First-principles data

| Crystal | System | Theory | Remark | Result |
|---|---|---|---|---|
| amorphous HfO2 with 6.7 × 10¹⁴ F atoms/cm² | reaction MoCl5 → MoCl4* + Cl* at a full inhibitor layer of (dimethylamino)trimethylsilane (bound by SiMe3(NMe2) + F* → C2H6N* + SiC3H9F; 2.5 per nm²), cell footprint 1.19 nm² | rev-vdW-DF2//r2SCAN+rVV10 | not checked against measurements; one patch of a glass that a learned potential made; the slab has a lower form | ETS − E(separated reactants) 0.11 eV; activation barrier relative to the adsorbed state 0.90 eV; change in transition-state energy due to the inhibitor (inhibited − uninhibited, most favorable site on each) 1.33 eV |
| bare W(110) slab | reaction AlMe2(OiPr) → AlC4H10O* + CH3* (AlMe2(OiPr) = isopropoxodimethylaluminium) at a full inhibitor layer of butanethiol (bound by BuSH → C4H9S* + ½ H2; 6.1 per nm²), less one molecule per cell,, cell footprint 1.48 nm² | r2SCAN+rVV10 | not checked against measurements; the inhibitors move aside, over an unknown barrier; the reference layer relaxed to a lower form; the top may be a constrained point on the way into the layer | ETS − E(separated reactants) 0.51 eV; change in transition-state energy due to the inhibitor (inhibited − uninhibited, most favorable site on each) 3.49 eV |